First-principles data

Crystal & Space group & System & experiment & Functional & Remark & Result \\
\hline
CuC₂NH₂Br & P1̄, no. 2 & (010) biaxial strain, ε = +1.2% & - & r2SCAN+D3(BJ) & - & distance from hydrogen to the furthest atom in its first coordination sphere 1.083 Å \\
Si₃CSn₂ & Imm2, no. 44 & (100) biaxial strain, ε = +1.5% & - & HSE06 & - & electronic DOS in a window of about ±0.2 eV centered on the Fermi energy 0.087 states/eV per atom; elastic strain energy 5.446 meV per atom; average in-plane stress (tensile positive) 2.778 GPa \\
GaLa₄Mg & P4/mmm, no. 123 & - & - & r²SCAN & doubtful & electronic DOS in a window of about ±0.2 eV centered on the Fermi energy 1.307 states/eV per atom \\
FeTi₅ & P4/mmm, no. 123 & - & - & PET-OMat-S (machine-learned potential) & - & lowest zone-centre optic mode frequency (negative when imaginary) 91.38 1/cm \\
Sr2Cu2Ga & Immm & - & - & HSE06 & - & computed VBM–CBM gap 0.0 eV \\
Al₆P₅As & P4̄m2, no. 115 & uniaxial [001] strain of +1.6% & - & r²SCAN & - & lowest zone-centre optic mode frequency (negative when imaginary) 82.68 1/cm; average lattice thermal conductivity at room temperature 55.33 W m-1 K-1; in-plane (⊥ c) lattice thermal conductivity at room temperature 64.55 W m-1 K-1; κL,c(300 K) 36.90 W m-1 K-1; average lattice thermal conductivity of the isotopically pure crystal at room temperature 55.33 W m-1 K-1 \\
Nb₂GaAlCa₂O₁₀ & C2, no. 5 & - & - & r²SCAN & - & ⟨dNN⟩ (Nb site, 6-fold coordination) 1.980 Å \\
Ni₂IrGe₄ & R3̄m, no. 166 & - & - & GGA-PBEsol & - & mean atomic volume 15 Å3/atom \\
HgCu₂BrCl₂I & P1, no. 1 & +1.6% (001) biaxial strain, out-of-plane dimension fixed & - & GFN1-xTB (tight binding) & - & lowest zone-centre optic mode frequency (negative when imaginary) 47.90 1/cm \\
Ru₂Ti₂C₃N & Cmmm, no. 65 & at the lattice parameters of Ti₂Nb₂C₃N & - & HSE12s & - & electronic DOS in a window of about ±0.2 eV centered on the Fermi energy 0.515 states/eV per atom \\
NiPdO₂ & R3̄m, no. 166 & - & - & PET-OMat-S (machine-learned potential) & - & lowest zone-centre optic mode frequency (negative when imaginary) 151.1 1/cm \\
TiLiRbF₆ & P312, no. 149 & - & - & G0W0+BSE & - & binding energy of the first direct exciton 3.973 eV; lowest dipole-allowed exciton energy 6.496 eV; n_BSE(589 nm) 1.461 \\
wolframite-type TaScO₄ & P2/c, no. 13 & (010) biaxial strain, ε = -0.75% & - & HSE12s & - & mean atomic volume 11 Å3/atom \\
HgTe & P4₂/mnm, no. 136 & - & HgTe (F-43m): formation enthalpy -7.6 kcal/mol (298 K) & MS0 & - & ΔEf -0.2 eV per atom \\
Cu₂Mo & C2/c, no. 15 & - & - & MACE-MPA-0 (machine-learned potential) & without LO-TO splitting & top zone-centre optical mode 225 1/cm \\
NaCdAsO4 & I-4 & - & - & GGA-PBEsol & without LO-TO splitting & top zone-centre optical mode 799 1/cm \\